With r2SCAN, we obtain for Li3ZnAg3 [Amm2] a theoretical density of 6.362 g cm⁻³, an average nearest-neighbor distance ⟨d_NN⟩ of 2.683 Å, a lattice parameter a of 4.548 Å, a length of lattice vector b of 4.540 Å, a c lattice constant of 20.72 Å and an average nearest-neighbor distance around Li (CN = 14) of 2.892 Å.

Calculations on a substitutional Mo impurity at the Hg site (MoHg) in Cu2HgSnS4 [I-42m] (1 of 4 replaced) with rMS-RPBEl (remark: doubtful: the moment doesn't fit the electron count, so bands are partly filled on this k-mesh) yield a cell spin magnetic moment of 1.103 μB and a largest on-site spin moment of 0.819 μB.

With r2SCAN, we obtain for the (11-20) Ir2CoAl surface [P3m1] (8.1 Å thick layer) (remark: doubtful) an electron work function of 4.58 eV.

Calculations on the (010) surface of BaCu2Te2 [Pnma] (4.4 Å film) with PBEsol yield a surface formation energy of 0.44 J m-2.